r2SCAN meta-GGA run on orthorhombic In4Pd4Y3 [Immm] finished: permittivity at 633 nm (ε1) = -3.0, permittivity at 633 nm (ε2) = 14
r2SCAN meta-GGA run on monoclinic Pt8CaP2 [C2/m] finished: permittivity at 633 nm (ε1) = -4.1, permittivity at 633 nm (ε2) = 20
r2SCAN meta-GGA run on BaRhPF [P4/nmm] finished: permittivity at 633 nm (ε1) = 9.1, permittivity at 633 nm (ε2) = 4.1
r2SCAN meta-GGA run on tetragonal WTa5 [P4/mmm] finished: permittivity at 633 nm (ε1) = -0.74, permittivity at 633 nm (ε2) = 12
r2SCAN meta-GGA run on monoclinic Zn2AuCu2 [C2/m] finished: permittivity at 633 nm (ε1) = -16, permittivity at 633 nm (ε2) = 5.1
r2SCAN meta-GGA run on Cu3Au2 [Immm] finished: permittivity at 633 nm (ε1) = -10, permittivity at 633 nm (ε2) = 9.4
r2SCAN meta-GGA run on cubic MgNaK2F6 [Fm-3m] finished: permittivity at 633 nm (ε1) = 0.92, permittivity at 633 nm (ε2) = 0.21
r2SCAN meta-GGA run on hexagonal SnMgCa [P-62m] finished: permittivity at 633 nm (ε1) = 8.0, permittivity at 633 nm (ε2) = 39
r2SCAN meta-GGA run on BaPt4Ge [C2/m] finished: permittivity at 633 nm (ε1) = -0.55, permittivity at 633 nm (ε2) = 20
r2SCAN meta-GGA run on orthorhombic SnIrY3 [Cmcm] finished: permittivity at 633 nm (ε1) = 0.54, permittivity at 633 nm (ε2) = 18
r²SCAN+rVV10 run on monoclinic AgGeTeS [Cm] finished: permittivity at 633 nm (ε1) = 6.9, permittivity at 633 nm (ε2) = 3.4
r2SCAN meta-GGA run on LaRhN3 [Cmmm] finished: permittivity at 633 nm (ε1) = 4.9, permittivity at 633 nm (ε2) = 13
r2SCAN meta-GGA run on tetragonal Rh3NbZr4 [P4/mmm] finished: permittivity at 633 nm (ε1) = -6.8, permittivity at 633 nm (ε2) = 21
r2SCAN meta-GGA run on tetragonal AgRh5Y2Ge2 [P4/mbm] finished: permittivity at 633 nm (ε1) = -4.4, permittivity at 633 nm (ε2) = 25
r2SCAN meta-GGA run on cubic CuRhY2 [Fm-3m] finished: permittivity at 633 nm (ε1) = -2.1, permittivity at 633 nm (ε2) = 8.6
r2SCAN meta-GGA run on Pt4Cu3Ga [P4/mmm] finished: permittivity at 633 nm (ε1) = -9.1, permittivity at 633 nm (ε2) = 22